DFT results

Crystal; Symmetry; Case; Method; Remark; Result
Ge; -; N_Ge-C_Ge, at the measured lattice, charge -1, atom: Ge with 1 N at 1.94 Å and 3 Ge at 2.46 to 2.52 Å, 1.9 Å from the defect; r²SCAN; -; "Bader charge of Ge (ground state) 0.51 e; change in the Bader charge of Ge (from the perfect crystal) 0.51 e"
VSi₂(101̄3); P6₂22; outer planes as cut: Si/Si2/V/Si2 at depths of 0.0/0.3/0.6/0.9 Å; optB88-vdW//rev-vdW-DF2; not checked against measurements; surface energy (at mid-range chemical potentials) 2.1 J/m²
gaseous tetrakis(dimethylamido)tin (Sn(NMe2)4); -; Sn atom (bonded to 4 N), one molecule in free space; PBEsol ΔSCF on r2SCAN+rVV10 geometries; its calibration, in a metal, may not carry over; core-level Sn 3d5/2 binding energy (from the vacuum level, calibrated to one measured line) 491.33 eV
layered hexagonal GaN alloyed with B (8.33% of the cation sublattice), flat layers imposed; -; ε_xx = ε_yy = 0% referred to the wurtzite phase's (0001) plane, one SQS realization, Ga₄₄B₄N₄₈; HSE06 on r2SCAN+rVV10 geometries; this method missed its lab check; theoretical band gap (counting any defect levels) 3.5 eV